| formula | case | theory | remark | result |
|---|---|---|---|---|
| elementary step CH3CH2I* → C2H5* + I* on I-covered Ir(111) with 4.8 preadsorbed I atoms per nm² | periodic surface cell of 1.03 square nanometres | RPBE//rev-vdW-DF2 | any barrier to entering the layer is left out; further bonds break past the saddle | energy of the transition state relative to the gas-phase reactant 1.21 eV |
| decomposition of surface-bound HCHO to surface-bound CH2 and O on Mo(110) with 1.8 coadsorbed CH2CHCHCH2 per nm² | periodic surface cell of 1.12 square nanometres | rev-vdW-DF2 | this method missed its lab check on clean surfaces' barriers; the layer has a lower arrangement that the search missed; any barrier to entering the layer is left out | energy of the transition state relative to the gas-phase reactant -1.98 eV |
| H transfer to the surface (SiH2Cl2* → SiHCl2* + H*) on the Si-terminated (112) slab of tetragonal WSi2 with a preadsorbed O layer of 12.9 atoms nm⁻² | periodic surface cell of 1.24 square nanometres | rev-vdW-DF2 | this method missed its lab check on clean surfaces' barriers; the barrier may be too high, as the path starts above the reactants' lowest state; the surface itself rearranges; the layer rearranges into a higher form than its reference, and a lower one may exist; may include a further rebuilding of the surface | energy of the transition state relative to the gas-phase reactant 1.48 eV; energy of the transition state less that on the clean surface, both relative to the gas 1.61 eV |
| Al(N(CH3)2)2(C5H7O2)* → Al(N(CH3)2)2* + C5H7O2* on RuAl(110) (Al/Ru termination, C5H7O2 = acetylacetonate) | acac: acetylacetonate | RPBE//rev-vdW-DF2 | - | energy of the transition state relative to the gas-phase reactant 0.64 eV |
| H2O* → OH* + H* on Ru(0001) with 1.3 1,5-cyclooctadiene molecules per nm² preadsorbed | 1.59 nm² cell, cod: 1,5-cyclooctadiene | optB88-vdW//rev-vdW-DF2 | the same calculation in rev-vdW-DF2 missed its lab check on clean surfaces' barriers; any barrier to entering the layer is left out | energy of the transition state relative to the gas-phase reactant 0.23 eV |
| decomposition of surface-bound Rh(CH2CHCH2)(CO)2 to surface-bound Rh(CH2CHCH)(CO)2 and H on Rh(111) with 7.9 coadsorbed CO per nm² | periodic surface cell of 1.01 square nanometres | RPBE//rev-vdW-DF2 | the barrier may be too high, as the path starts above the reactants' lowest state; the layer rearranges into a higher form than its reference, and a lower one may exist | energy of the transition state relative to the gas-phase reactant 1.94 eV; energy of the transition state less that on the clean surface, both relative to the gas 2.36 eV |
| SiI3OCH3* → SiI2OCH3* + I* on Si-terminated HfSi(210) (b < c < a) | - | rev-vdW-DF2 | this method missed its lab check; it probably has a faster way to split | energy of the transition state relative to the gas-phase reactant -2.59 eV |
| reaction ScCp2Cl* → ScCp2* + Cl* on Al/Sc-terminated Al3Sc(111) precovered with 10.3 Sc per nm² | periodic surface cell of 2.03 square nanometres | r²SCAN+rVV10//rev-vdW-DF2 | the same calculation in rev-vdW-DF2 missed its lab check on clean surfaces' barriers; may include the slab's own magnetism; the program warned about an electronic state | energy of the transition state relative to the gas-phase reactant -3.29 eV |
| the reaction SiH3CH3* → CH3* + SiH3* on Co/Si-terminated CoSi(100) precovered with 20.5 Co per nm² | 1.17 nm² cell | rev-vdW-DF2 | this method missed its lab check on clean surfaces' barriers; the path may rise further; only an estimate, as no saddle converged; further bonds break past the saddle | energy of the transition state relative to the gas-phase reactant -1.55 eV |
| the reaction Ni(iPr-dad)2* → Ni(iPr-dad)* + iPr-dad* on Ni/Si-terminated NiSi(111) precovered with 0.6 iPr-dad per nm² | 1.54 nm² cell, iPr-dad: 1,4-diisopropyl-1,4-diazabutadiene | r²SCAN+rVV10//rev-vdW-DF2 | the same calculation in rev-vdW-DF2 missed its lab check on clean surfaces' barriers; the layer rearranges into a higher form than its reference, and a lower one may exist; any barrier to entering the layer is left out; DFT didn't follow the whole path | energy of the transition state relative to the gas-phase reactant -0.82 eV |
| reaction Mo(C6H6)2* → Mo(cyclo[CCHCHCHCHCH])(C6H6)* + H* on Si-terminated hexagonal MoSi2(10-11) | - | rev-vdW-DF2 | this method missed its lab check | energy of the transition state relative to the gas-phase reactant -0.12 eV |